Relaxed structures from a DFT study of interstitial Au at the 1/2⟨110⟩ 60° dislocation in Au (Fm-3m)

They can include metastable forms and reference structures, such as a clean host or a free molecule. Learned potentials proposed many of the starting structures, and made any amorphous part.

The defect in the dipole's cell (Au631), relaxed in PBEsol with the first 426 atoms held:
631
Lattice="43.9403 0 -0.7218 1.2405 28.2963 0.7132 0 0 8.6613" pbc="T T T"
Au 25.762 1.048 -0.359
Au 20.598 1.246 -0.286
Au 27.482 3.318 -0.309
Au 22.343 3.484 -0.265
Au 42.462 10.467 -0.264
Au 29.203 5.614 -0.243
Au 34.266 5.583 -0.192
Au 24.117 5.735 -0.234
Au 30.933 7.942 -0.177
Au 25.957 8.037 -0.189
Au 40.888 8.031 -0.162
Au 37.557 10.347 -0.157
Au 39.33 5.637 -0.109
Au 35.922 7.942 -0.146
Au 32.637 10.303 -0.128
Au 27.719 10.375 -0.126
Au 29.42 12.727 -0.066
Au 24.541 12.894 -0.036
Au 26.217 15.231 0.034
Au 21.354 15.452 0.074
Au 27.898 17.572 0.098
Au 23.052 17.79 0.144
Au 24.841 20.127 0.2
Au 19.93 20.302 0.224
Au 26.924 22.434 0.218
Au 3.418 10.666 0.269
Au 21.758 22.606 0.272
Au 23.527 24.86 0.304
Au 25.272 27.098 0.326
Au 1.867 8.208 0.388
Au 20.11 27.293 0.397
Au 0.494 5.775 0.713
Au 4.097 3.591 0.917
Au 28.332 0.979 1.065
Au 23.183 1.144 1.118
Au 7.662 1.351 1.085
Au 30.035 3.273 1.136
Au 18.012 1.334 1.193
Au 12.848 1.4 1.218
Au 24.919 3.391 1.15
Au 19.751 3.582 1.217
Au 31.735 5.588 1.218
Au 26.666 5.664 1.198
Au 21.545 5.822 1.233
Au 5.761 5.899 1.224
Au 43.357 8.107 1.224
Au 40.011 10.398 1.245
Au 9.334 3.659 1.262
Au 14.542 3.7 1.284
Au 36.798 5.597 1.295
Au 16.305 5.97 1.303
Au 33.429 7.931 1.283
Au 28.44 7.978 1.257
Au 38.409 7.977 1.301
Au 23.492 8.119 1.263
Au 18.646 8.322 1.307
Au 30.175 10.324 1.317
Au 35.1 10.313 1.308
Au 25.274 10.454 1.323
Au 41.872 5.698 1.374
Au 11.007 5.981 1.366
Au 9.122 8.33 1.445
Au 13.89 8.419 1.369
Au 20.42 10.669 1.357
Au 15.572 10.831 1.417
Au 31.869 12.694 1.362
Au 26.977 12.796 1.392
Au 22.11 13.006 1.426
Au 10.721 10.801 1.496
Au 12.356 13.234 1.533
Au 17.24 13.196 1.471
Au 28.654 15.142 1.455
Au 23.786 15.341 1.499
Au 18.917 15.545 1.533
Au 5.866 10.718 1.619
Au 7.485 13.149 1.627
Au 9.132 15.587 1.625
Au 14.023 15.634 1.564
Au 25.477 17.678 1.568
Au 20.619 17.889 1.6
Au 10.79 18.008 1.618
Au 15.715 18.008 1.606
Au 27.253 20.022 1.619
Au 7.477 20.34 1.625
Au 12.456 20.394 1.639
Au 9.081 22.722 1.625
Au 7.237 27.334 1.633
Au 4.296 8.295 1.67
Au 5.88 17.917 1.686
Au 22.399 20.224 1.661
Au 17.445 20.357 1.665
Au 24.326 22.521 1.693
Au 14.144 22.739 1.703
Au 19.211 22.674 1.725
Au 26.117 24.762 1.71
Au 10.732 25.063 1.705
Au 27.858 27.006 1.732
Au 0.971 10.565 1.813
Au 2.598 13.026 1.765
Au 20.953 24.951 1.775
Au 15.841 25.058 1.786
Au 22.688 27.201 1.808
Au 12.407 27.382 1.825
Au 17.54 27.356 1.858
Au 1.488 3.501 2.22
Au 3.093 5.848 2.314
Au 5.052 1.319 2.366
Au 25.762 1.048 2.528
Au 20.598 1.246 2.601
Au 10.262 1.38 2.627
Au 27.482 3.318 2.578
Au 22.343 3.484 2.622
Au 6.723 3.623 2.591
Au 29.203 5.614 2.644
Au 42.462 10.467 2.623
Au 15.429 1.388 2.66
Au 11.938 3.695 2.737
Au 17.148 3.66 2.698
Au 34.266 5.583 2.695
Au 24.117 5.735 2.653
Au 18.942 5.908 2.709
Au 30.933 7.942 2.711
Au 35.922 7.942 2.741
Au 25.957 8.037 2.698
Au 40.888 8.031 2.725
Au 21.054 8.219 2.725
Au 37.557 10.347 2.73
Au 39.33 5.637 2.779
Au 8.383 5.939 2.796
Au 13.651 5.997 2.784
Au 11.514 8.386 2.846
Au 16.263 8.397 2.781
Au 32.637 10.303 2.759
Au 27.719 10.375 2.761
Au 22.843 10.556 2.78
Au 17.998 10.77 2.828
Au 29.42 12.727 2.821
Au 13.146 10.839 2.897
Au 24.541 12.894 2.851
Au 19.678 13.114 2.891
Au 14.798 13.238 2.943
Au 26.217 15.231 2.922
Au 6.713 8.3 2.967
Au 8.297 10.752 2.992
Au 9.92 13.196 3.019
Au 21.354 15.452 2.961
Au 11.576 15.624 3.033
Au 16.472 15.608 2.99
Au 27.898 17.572 2.985
Au 23.052 17.79 3.031
Au 18.173 17.963 3.049
Au 5.044 13.1 3.134
Au 6.69 15.538 3.118
Au 8.333 17.971 3.086
Au 13.252 18.023 3.052
Au 24.841 20.127 3.087
Au 19.93 20.302 3.111
Au 9.963 20.378 3.069
Au 14.952 20.387 3.098
Au 26.924 22.434 3.105
Au 11.613 22.74 3.112
Au 8.168 25.039 3.072
Au 3.418 10.666 3.156
Au 21.758 22.606 3.159
Au 16.676 22.719 3.165
Au 23.527 24.86 3.191
Au 18.393 25.019 3.232
Au 13.289 25.069 3.204
Au 25.272 27.098 3.213
Au 9.827 27.364 3.191
Au 1.867 8.208 3.275
Au 20.11 27.293 3.284
Au 14.975 27.384 3.3
Au 0.494 5.775 3.6
Au 4.097 3.591 3.804
Au 28.332 0.979 3.952
Au 23.183 1.144 4.005
Au 7.662 1.351 3.972
Au 30.035 3.273 4.023
Au 24.919 3.391 4.037
Au 18.012 1.334 4.08
Au 12.848 1.4 4.105
Au 19.751 3.582 4.104
Au 9.334 3.659 4.149
Au 31.735 5.588 4.105
Au 26.666 5.664 4.085
Au 21.545 5.822 4.12
Au 5.761 5.899 4.111
Au 28.44 7.978 4.144
Au 43.357 8.107 4.111
Au 40.011 10.398 4.132
Au 14.542 3.7 4.171
Au 36.798 5.597 4.182
Au 16.305 5.97 4.191
Au 33.429 7.931 4.17
Au 38.409 7.977 4.188
Au 23.492 8.119 4.15
Au 18.646 8.322 4.194
Au 30.175 10.324 4.204
Au 35.1 10.313 4.195
Au 25.274 10.454 4.21
Au 20.42 10.669 4.245
Au 31.869 12.694 4.249
Au 41.872 5.698 4.261
Au 11.007 5.981 4.253
Au 9.122 8.33 4.332
Au 13.89 8.419 4.257
Au 15.572 10.831 4.304
Au 26.977 12.796 4.279
Au 22.11 13.006 4.313
Au 28.654 15.142 4.342
Au 10.721 10.801 4.383
Au 12.356 13.234 4.42
Au 17.24 13.196 4.358
Au 23.786 15.341 4.386
Au 18.917 15.545 4.42
Au 5.866 10.718 4.506
Au 7.485 13.149 4.514
Au 9.132 15.587 4.512
Au 14.023 15.634 4.451
Au 25.477 17.678 4.455
Au 20.619 17.889 4.487
Au 10.79 18.008 4.505
Au 15.715 18.008 4.493
Au 27.253 20.022 4.506
Au 22.399 20.224 4.548
Au 7.477 20.34 4.512
Au 12.456 20.394 4.526
Au 9.081 22.722 4.512
Au 7.237 27.334 4.52
Au 4.296 8.295 4.557
Au 5.88 17.917 4.573
Au 17.445 20.357 4.552
Au 24.326 22.521 4.58
Au 14.144 22.739 4.59
Au 19.211 22.674 4.612
Au 26.117 24.762 4.597
Au 10.732 25.063 4.592
Au 27.858 27.006 4.62
Au 0.971 10.565 4.7
Au 2.598 13.026 4.652
Au 20.953 24.951 4.662
Au 15.841 25.058 4.673
Au 22.688 27.201 4.695
Au 12.407 27.382 4.712
Au 17.54 27.356 4.746
Au 1.488 3.501 5.107
Au 3.093 5.848 5.201
Au 5.052 1.319 5.253
Au 25.762 1.048 5.415
Au 20.598 1.246 5.488
Au 10.262 1.38 5.514
Au 15.429 1.388 5.547
Au 27.482 3.318 5.465
Au 22.343 3.484 5.51
Au 6.723 3.623 5.478
Au 29.203 5.614 5.531
Au 24.117 5.735 5.54
Au 42.462 10.467 5.51
Au 11.938 3.695 5.624
Au 17.148 3.66 5.586
Au 34.266 5.583 5.582
Au 18.942 5.908 5.596
Au 30.933 7.942 5.598
Au 35.922 7.942 5.628
Au 25.957 8.037 5.586
Au 40.888 8.031 5.612
Au 21.054 8.219 5.612
Au 32.637 10.303 5.647
Au 37.557 10.347 5.617
Au 27.719 10.375 5.648
Au 39.33 5.637 5.666
Au 8.383 5.94 5.683
Au 13.651 5.997 5.671
Au 11.514 8.386 5.733
Au 16.263 8.397 5.668
Au 22.843 10.556 5.667
Au 17.998 10.77 5.715
Au 29.42 12.727 5.709
Au 24.541 12.894 5.738
Au 13.145 10.839 5.784
Au 19.678 13.114 5.778
Au 14.798 13.238 5.83
Au 26.217 15.231 5.809
Au 21.354 15.452 5.848
Au 6.713 8.3 5.855
Au 8.297 10.752 5.879
Au 9.92 13.196 5.906
Au 11.576 15.624 5.92
Au 16.472 15.608 5.877
Au 27.898 17.572 5.872
Au 23.052 17.79 5.918
Au 13.252 18.023 5.939
Au 18.173 17.963 5.936
Au 3.418 10.666 6.043
Au 5.044 13.1 6.021
Au 6.69 15.538 6.005
Au 8.333 17.971 5.973
Au 24.841 20.127 5.974
Au 19.93 20.302 5.998
Au 9.963 20.378 5.956
Au 14.952 20.387 5.985
Au 26.924 22.434 5.992
Au 21.758 22.606 6.046
Au 11.613 22.74 5.999
Au 8.168 25.039 5.959
Au 16.676 22.719 6.052
Au 23.527 24.86 6.078
Au 18.393 25.019 6.119
Au 13.289 25.069 6.091
Au 25.272 27.098 6.1
Au 9.827 27.364 6.078
Au 1.867 8.208 6.162
Au 20.11 27.293 6.171
Au 14.975 27.384 6.187
Au 0.494 5.775 6.487
Au 4.097 3.591 6.692
Au 28.332 0.979 6.839
Au 23.183 1.144 6.893
Au 7.662 1.351 6.859
Au 30.035 3.273 6.91
Au 24.919 3.391 6.925
Au 18.012 1.334 6.968
Au 12.848 1.4 6.992
Au 19.751 3.582 6.991
Au 9.334 3.659 7.037
Au 31.735 5.588 6.992
Au 26.666 5.664 6.973
Au 21.545 5.822 7.007
Au 5.761 5.899 6.998
Au 28.44 7.978 7.031
Au 23.492 8.119 7.038
Au 43.357 8.107 6.999
Au 40.011 10.398 7.019
Au 14.542 3.7 7.058
Au 36.798 5.597 7.069
Au 41.872 5.698 7.149
Au 11.007 5.981 7.14
Au 16.305 5.97 7.078
Au 33.429 7.931 7.057
Au 38.409 7.977 7.075
Au 18.646 8.322 7.081
Au 13.89 8.419 7.144
Au 30.175 10.324 7.091
Au 35.1 10.313 7.083
Au 25.274 10.454 7.098
Au 20.42 10.669 7.131
Au 31.869 12.694 7.136
Au 9.122 8.33 7.219
Au 15.572 10.831 7.191
Au 26.977 12.796 7.167
Au 22.11 13.006 7.2
Au 17.24 13.196 7.245
Au 28.654 15.142 7.23
Au 10.721 10.801 7.27
Au 12.356 13.234 7.307
Au 23.786 15.341 7.274
Au 18.917 15.545 7.307
Au 14.023 15.634 7.338
Au 25.477 17.678 7.343
Au 4.296 8.295 7.444
Au 5.866 10.718 7.393
Au 7.485 13.149 7.402
Au 9.132 15.587 7.399
Au 20.619 17.889 7.374
Au 10.79 18.008 7.392
Au 15.715 18.008 7.38
Au 27.253 20.022 7.394
Au 22.399 20.224 7.435
Au 7.477 20.34 7.399
Au 12.456 20.394 7.413
Au 17.445 20.357 7.439
Au 9.081 22.722 7.399
Au 7.237 27.334 7.407
Au 2.598 13.026 7.539
Au 5.88 17.917 7.461
Au 24.326 22.521 7.468
Au 14.144 22.739 7.477
Au 19.211 22.674 7.499
Au 26.117 24.762 7.485
Au 20.953 24.951 7.549
Au 10.732 25.063 7.479
Au 27.858 27.006 7.507
Au 0.971 10.565 7.586
Au 15.841 25.058 7.56
Au 22.688 27.201 7.582
Au 12.407 27.382 7.599
Au 17.54 27.356 7.633
Au 1.488 3.502 7.994
Au 5.052 1.319 8.14
Au 3.093 5.848 8.088
Au 10.262 1.38 8.401
Au 15.429 1.388 8.434
Au 6.723 3.623 8.365
Au 11.938 3.695 8.511
Au 17.148 3.66 8.472
Au 18.942 5.908 8.483
Au 21.054 8.219 8.499
Au 8.383 5.939 8.569
Au 13.651 5.997 8.558
Au 11.514 8.386 8.62
Au 16.263 8.397 8.555
Au 22.843 10.556 8.554
Au 17.998 10.77 8.602
Au 6.713 8.3 8.741
Au 13.146 10.839 8.671
Au 19.678 13.114 8.665
Au 14.798 13.238 8.717
Au 8.297 10.752 8.766
Au 9.92 13.196 8.793
Au 11.576 15.624 8.807
Au 16.472 15.608 8.764
Au 13.252 18.023 8.826
Au 18.173 17.963 8.823
Au 9.963 20.378 8.843
Au 8.168 25.039 8.846
Au 5.044 13.1 8.908
Au 6.69 15.538 8.892
Au 8.333 17.971 8.86
Au 14.952 20.387 8.872
Au 11.613 22.74 8.886
Au 16.676 22.719 8.939
Au 18.393 25.019 9.006
Au 13.289 25.069 8.977
Au 9.827 27.364 8.965
Au 14.975 27.384 9.074
Au 30.917 0.964 -0.382
Au 32.601 3.259 -0.271
Au 44.099 12.92 -0.327
Au 36.077 0.928 -0.21
Au 39.213 12.761 -0.19
Au 40.87 15.189 -0.222
Au 37.709 3.276 -0.134
Au 34.316 12.684 -0.104
Au 35.982 15.085 -0.097
Au 37.624 17.507 -0.094
Au 41.228 1.084 -0.05
Au 42.842 3.426 -0.021
Au 31.092 15.086 -0.017
Au 32.759 17.458 0.017
Au 34.465 19.865 0.036
Au 29.664 19.916 0.138
Au 31.795 22.305 0.173
Au 33.915 24.648 0.154
Au 28.719 24.717 0.235
Au 35.649 26.926 0.304
Au 30.458 26.979 0.26
Au 39.273 24.748 0.484
Au 40.867 27.049 0.616
Au 2.467 1.255 0.807
Au 44.469 24.864 0.757
Au 43.051 22.465 0.915
Au 33.499 0.94 1.111
Au 35.16 3.248 1.243
Au 41.659 12.827 1.19
Au 43.308 15.282 1.151
Au 41.639 19.999 1.181
Au 38.631 0.973 1.33
Au 36.765 12.714 1.304
Au 38.425 15.129 1.288
Au 40.064 17.551 1.265
Au 40.26 3.337 1.368
Au 33.537 15.069 1.39
Au 35.194 17.471 1.408
Au 36.848 19.921 1.428
Au 38.571 22.287 1.361
Au 43.806 1.166 1.456
Au 30.327 17.491 1.505
Au 32.072 19.865 1.538
Au 2.098 27.211 1.479
Au 34.252 22.287 1.576
Au 29.374 22.355 1.632
Au 4.074 22.617 1.596
Au 36.554 24.583 1.593
Au 31.31 24.684 1.643
Au 5.626 24.995 1.568
Au 4.25 15.469 1.732
Au 2.566 20.191 1.725
Au 33.053 26.954 1.684
Au 0.993 17.743 1.822
Au 38.242 26.895 1.954
Au 41.875 24.79 2.121
Au 43.439 27.123 2.143
Au 30.914 0.967 2.5
Au 44.066 20.098 2.528
Au 32.598 3.264 2.612
Au 44.099 12.92 2.561
Au 42.496 17.643 2.629
Au 40.842 22.309 2.629
Au 36.069 0.916 2.674
Au 39.212 12.763 2.698
Au 40.869 15.19 2.666
Au 41.194 1.051 2.84
Au 37.705 3.272 2.753
Au 34.316 12.684 2.781
Au 35.98 15.086 2.787
Au 37.628 17.502 2.782
Au 39.239 19.936 2.792
Au 42.832 3.416 2.866
Au 31.091 15.084 2.869
Au 32.759 17.452 2.903
Au 34.464 19.86 2.939
Au 29.662 19.913 3.02
Au 31.824 22.307 3.035
Au 6.574 22.679 3.041
Au 3.085 24.935 2.966
Au 4.67 27.285 2.988
Au 5.016 20.272 3.108
Au 1.595 22.545 3.052
Au 28.718 24.72 3.12
Au 33.906 24.659 3.055
Au 30.457 26.983 3.146
Au 1.807 15.385 3.244
Au 3.435 17.832 3.191
Au 36.609 22.294 3.163
Au 35.64 26.915 3.174
Au 39.15 24.458 3.398
Au 40.787 26.954 3.509
Au 44.472 24.871 3.639
Au 2.462 1.256 3.694
Au 43.181 22.437 3.915
Au 33.489 0.958 3.989
Au 43.307 15.282 4.038
Au 35.159 3.253 4.126
Au 41.657 12.829 4.078
Au 41.651 19.999 4.116
Au 38.627 0.957 4.209
Au 36.765 12.712 4.189
Au 38.424 15.129 4.175
Au 40.062 17.555 4.155
Au 43.793 1.157 4.341
Au 40.258 3.332 4.252
Au 33.535 15.061 4.277
Au 35.189 17.446 4.294
Au 36.845 19.864 4.33
Au 30.326 17.49 4.393
Au 32.059 19.859 4.417
Au 2.092 27.215 4.366
Au 34.248 22.29 4.496
Au 29.36 22.352 4.501
Au 4.08 22.618 4.481
Au 31.301 24.686 4.526
Au 5.628 24.996 4.454
Au 4.25 15.47 4.619
Au 2.568 20.191 4.61
Au 36.499 24.638 4.559
Au 33.045 26.969 4.57
Au 0.994 17.742 4.709
Au 38.239 26.876 4.806
Au 41.859 24.73 4.998
Au 43.417 27.098 5.026
Au 40.426 22.383 5.341
Au 30.915 0.965 5.392
Au 44.099 12.921 5.448
Au 44.083 20.093 5.436
Au 32.599 3.26 5.504
Au 42.498 17.641 5.518
Au 36.075 0.94 5.55
Au 37.709 3.278 5.636
Au 39.212 12.762 5.584
Au 40.867 15.195 5.554
Au 41.206 1.057 5.722
Au 42.834 3.419 5.75
Au 34.316 12.682 5.669
Au 35.98 15.076 5.676
Au 37.627 17.484 5.677
Au 39.217 19.95 5.656
Au 31.09 15.083 5.758
Au 32.754 17.446 5.793
Au 34.448 19.838 5.81
Au 29.659 19.916 5.91
Au 31.753 22.295 5.893
Au 37.552 22.347 5.863
Au 6.576 22.68 5.928
Au 33.897 24.686 5.939
Au 3.09 24.94 5.852
Au 4.67 27.287 5.873
Au 5.018 20.273 5.994
Au 1.642 22.538 5.984
Au 28.717 24.714 6.008
Au 30.457 26.979 6.037
Au 1.807 15.384 6.131
Au 3.436 17.832 6.077
Au 35.633 26.973 6.06
Au 39.186 24.628 6.31
Au 40.824 26.979 6.386
Au 44.468 24.852 6.523
Au 2.465 1.255 6.58
Au 43.014 22.467 6.71
Au 33.499 0.947 6.89
Au 43.308 15.282 6.926
Au 35.161 3.252 7.017
Au 41.658 12.828 6.963
Au 40.06 17.559 7.045
Au 41.631 20.02 6.969
Au 38.643 0.988 7.092
Au 40.266 3.341 7.138
Au 36.765 12.711 7.078
Au 38.425 15.127 7.066
Au 43.814 1.169 7.226
Au 33.536 15.062 7.166
Au 35.19 17.452 7.184
Au 36.843 19.878 7.151
Au 2.094 27.208 7.25
Au 30.326 17.494 7.28
Au 32.06 19.871 7.312
Au 34.113 22.266 7.259
Au 5.629 24.997 7.342
Au 29.37 22.355 7.407
Au 4.095 22.617 7.383
Au 31.307 24.672 7.414
Au 36.523 24.68 7.37
Au 4.25 15.469 7.505
Au 2.578 20.187 7.508
Au 33.047 26.961 7.468
Au 0.996 17.739 7.599
Au 38.242 26.955 7.692
Au 41.897 24.789 7.9
Au 43.46 27.123 7.91
Au 40.542 22.396 8.134
Au 44.065 20.104 8.303
Au 42.497 17.643 8.401
Au 39.222 19.944 8.515
Au 36.445 22.243 8.503
Au 3.083 24.932 8.739
Au 1.578 22.545 8.834
Au 6.579 22.68 8.819
Au 4.669 27.284 8.761
Au 5.022 20.271 8.886
Au 1.807 15.383 9.019
Au 3.437 17.83 8.967

The defect in the perfect supercell (Au244), relaxed in PBEsol with the first 39 atoms held:
244
Lattice="22.5026 0 1.4436 12.5015 21.2157 1.4436 0 0 8.6613" pbc="T T T"
Au 7.501 7.072 1.444
Au 9.168 9.429 1.444
Au 8.334 4.715 2.887
Au 10.001 7.072 2.887
Au 6.667 9.429 2.887
Au 11.668 9.429 2.887
Au 26.67 9.429 2.887
Au 18.336 11.787 2.887
Au 23.336 11.787 2.887
Au 20.002 14.144 2.887
Au 21.669 16.501 2.887
Au 7.501 7.072 4.331
Au 9.168 9.429 4.331
Au 20.836 11.787 4.331
Au 22.503 14.144 4.331
Au 8.334 4.715 5.774
Au 10.001 7.072 5.774
Au 6.667 9.429 5.774
Au 11.668 9.429 5.774
Au 26.67 9.429 5.774
Au 18.336 11.787 5.774
Au 23.336 11.787 5.774
Au 20.002 14.144 5.774
Au 21.669 16.501 5.774
Au 7.501 7.072 7.218
Au 9.168 9.429 7.218
Au 20.836 11.787 7.218
Au 22.503 14.144 7.218
Au 8.334 4.715 8.661
Au 10.001 7.072 8.661
Au 6.667 9.429 8.661
Au 11.668 9.429 8.661
Au 26.67 9.429 8.661
Au 18.336 11.787 8.661
Au 23.336 11.787 8.661
Au 20.002 14.144 8.661
Au 21.669 16.501 8.661
Au 20.836 11.787 10.105
Au 22.503 14.144 10.105
Au 7.523 0 1.436
Au 12.487 0.015 1.44
Au 9.177 2.366 1.438
Au 14.155 2.381 1.439
Au 10.826 4.726 1.44
Au 15.819 4.745 1.44
Au 12.492 7.084 1.441
Au 17.486 7.101 1.442
Au 14.162 9.438 1.44
Au 10.849 11.774 1.442
Au 15.84 11.79 1.44
Au 12.525 14.135 1.441
Au 14.199 16.497 1.439
Au 17.382 0.103 1.516
Au 4.215 2.352 1.463
Au 19.088 2.482 1.507
Au 5.852 4.714 1.454
Au 20.792 4.809 1.485
Au 12.66 21.195 1.507
Au 20.012 0.007 2.788
Au 21.673 2.358 2.836
Au 9.994 0.013 2.88
Au 14.945 0.048 2.928
Au 1.652 2.349 2.885
Au 6.703 2.353 2.886
Au 11.655 2.379 2.878
Au 16.617 2.416 2.926
Au 3.324 4.705 2.886
Au 13.314 4.74 2.878
Au 23.335 4.71 2.872
Au 18.294 4.771 2.918
Au 4.995 7.072 2.886
Au 14.982 7.098 2.88
Au 19.973 7.106 2.908
Au 25.002 7.063 2.89
Au 16.655 9.449 2.883
Au 21.649 9.443 2.903
Au 28.356 11.74 2.918
Au 8.361 11.766 2.909
Au 13.351 11.779 2.881
Au 10.054 14.105 2.922
Au 15.027 14.135 2.879
Au 24.952 14.142 2.917
Au 30.058 14.054 2.936
Au 11.74 16.466 2.929
Au 16.7 16.49 2.879
Au 26.564 16.515 2.936
Au 13.415 18.834 2.926
Au 18.364 18.851 2.879
Au 23.321 18.865 2.886
Au 15.076 21.202 2.918
Au 31.779 16.396 2.958
Au 33.486 18.789 2.96
Au 28.198 18.914 2.958
Au 30.852 18.872 4.225
Au 7.524 0 4.333
Au 12.452 0.039 4.331
Au 22.476 0.007 4.33
Au 19.184 2.328 4.33
Au 4.217 2.351 4.307
Au 9.178 2.366 4.332
Au 14.119 2.409 4.33
Au 5.853 4.714 4.317
Au 10.827 4.726 4.331
Au 20.83 4.691 4.329
Au 15.79 4.771 4.33
Au 12.492 7.084 4.33
Au 17.468 7.119 4.331
Au 22.493 7.056 4.331
Au 14.163 9.438 4.33
Au 24.168 9.423 4.331
Au 19.151 9.453 4.332
Au 10.868 11.759 4.332
Au 15.84 11.792 4.33
Au 25.841 11.791 4.337
Au 12.556 14.109 4.332
Au 17.515 14.139 4.33
Au 27.517 14.16 4.314
Au 14.236 16.47 4.331
Au 19.183 16.496 4.33
Au 29.187 16.52 4.272
Au 15.906 18.835 4.33
Au 20.836 18.857 4.327
Au 17.562 21.204 4.329
Au 24.141 16.517 4.353
Au 25.782 18.891 4.366
Au 14.942 0.046 5.733
Au 1.788 2.366 5.728
Au 16.617 2.418 5.734
Au 3.404 4.73 5.746
Au 18.297 4.772 5.743
Au 10.051 14.106 5.743
Au 11.737 16.463 5.734
Au 13.415 18.833 5.734
Au 15.074 21.201 5.741
Au 5.038 0.001 5.773
Au 9.995 0.013 5.782
Au 6.692 2.36 5.771
Au 11.656 2.38 5.783
Au 21.671 2.358 5.82
Au 13.315 4.741 5.782
Au 23.335 4.713 5.786
Au 5.03 7.078 5.757
Au 14.983 7.098 5.78
Au 19.98 7.11 5.754
Au 25.001 7.072 5.771
Au 16.655 9.449 5.778
Au 21.662 9.444 5.763
Au 8.359 11.765 5.753
Au 13.352 11.779 5.782
Au 28.346 11.812 5.774
Au 15.029 14.136 5.783
Au 25.024 14.157 5.773
Au 30.016 14.186 5.775
Au 16.701 16.491 5.782
Au 26.706 16.521 5.774
Au 31.666 16.55 5.777
Au 18.365 18.851 5.78
Au 23.297 18.88 5.774
Au 28.385 18.864 5.776
Au 33.31 18.894 5.774
Au 30.046 21.195 5.773
Au 20.007 0.005 5.874
Au 17.377 0.105 7.141
Au 2.567 0.014 7.216
Au 7.516 0.002 7.219
Au 12.487 0.017 7.221
Au 4.221 2.371 7.216
Au 9.173 2.365 7.22
Au 14.155 2.381 7.221
Au 19.093 2.483 7.154
Au 5.86 4.722 7.217
Au 10.827 4.726 7.22
Au 15.819 4.745 7.22
Au 20.802 4.821 7.173
Au 12.492 7.084 7.22
Au 17.486 7.102 7.217
Au 22.492 7.136 7.194
Au 14.163 9.438 7.221
Au 19.16 9.447 7.216
Au 24.164 9.457 7.203
Au 10.848 11.774 7.22
Au 15.841 11.791 7.222
Au 25.846 11.796 7.211
Au 12.524 14.134 7.222
Au 17.515 14.139 7.221
Au 27.516 14.159 7.234
Au 14.199 16.498 7.222
Au 19.183 16.496 7.22
Au 24.141 16.516 7.195
Au 15.873 18.857 7.22
Au 20.837 18.858 7.223
Au 25.783 18.89 7.184
Au 12.656 21.194 7.154
Au 29.183 16.516 7.277
Au 30.846 18.869 7.328
Au 28.356 11.739 8.632
Au 24.951 14.14 8.632
Au 30.058 14.053 8.614
Au 31.773 16.397 8.597
Au 26.562 16.512 8.613
Au 33.489 18.783 8.585
Au 28.2 18.908 8.597
Au 5.036 0 8.659
Au 10.005 0.008 8.66
Au 14.969 0.021 8.661
Au 20.6 0.84 8.666
Au 1.787 2.369 8.701
Au 6.689 2.36 8.661
Au 11.666 2.373 8.661
Au 16.65 2.402 8.66
Au 22.063 2.905 8.657
Au 3.402 4.731 8.684
Au 13.325 4.733 8.661
Au 18.322 4.77 8.659
Au 23.558 5.019 8.657
Au 5.027 7.078 8.676
Au 14.99 7.09 8.661
Au 19.99 7.116 8.659
Au 25.1 7.194 8.653
Au 16.662 9.443 8.661
Au 21.656 9.451 8.657
Au 8.345 11.759 8.662
Au 13.342 11.787 8.662
Au 10.024 14.108 8.663
Au 15.017 14.144 8.661
Au 11.706 16.482 8.663
Au 16.689 16.497 8.661
Au 13.392 18.862 8.661
Au 18.355 18.855 8.661
Au 23.323 18.866 8.662
Au 22.468 7.108 10.13
Au 19.159 9.445 10.105
Au 24.11 9.387 10.121
Au 25.733 11.635 10.104
Au 27.268 13.81 10.104
Au 17.515 14.139 10.102
Au 28.755 15.915 10.103
Au 19.183 16.496 10.102
Au 24.139 16.5 10.105
Au 30.212 17.973 10.114
Au 15.872 18.856 10.101
Au 20.844 18.858 10.102
Au 25.794 18.862 10.105
Au 31.656 20.013 10.096
